rev-vdW-DF2 run on slab of Si(001) with an otherwise unterminated 2×1 surface, band of the antisymmetric Si-H stretch of SiH2 bonded to Ge and Si (one mode per cell) at the reacting site before the step SiH2* → SiH* + H* (bridging neighbouring atoms of two dimers in one row (Si and Ge)), supercell cross-section 2.4 nm² finished: mean bond distance of the stretching bonds = 1.503 Å
DFT-PBEsol run on hydroxylated α-cristobalite SiO2(101) (single silanols, 4.9 OH/nm²), band of the symmetric N-C stretch of CH3 bonded to N (mixed with the rock of CH3 bonded to N; one mode per cell) at the reacting site after the step O-H* + SiMe2(NMe2)2 → O-SiMe2(NMe2)* + HNMe2, supercell cross-section 1.6 nm² (remark: the product may have lower forms) finished: mean bond distance of the stretching bonds = 1.468 Å